Q: What does HSE06 on r2SCAN geometries give for an O atom (bonded to 1 In, 2 Ga and 1 Zn; 2.71 Å from the defect) at an O vacancy (charge 0; the missing O was bonded to 3 In and 1 Zn; nearest metals In at 1.4 Å, In at 2.0 Å, In at 2.7 Å, Zn at 2.7 Å and Ga at 3.1 Å) in amorphous InGaZnO4 (cooled at 3 K/ps) (remark: such values missed their lab check; a learned potential made the glass; it may ionize in a larger cell)?
A: The C_Q(¹⁷O) is 3.00 MHz.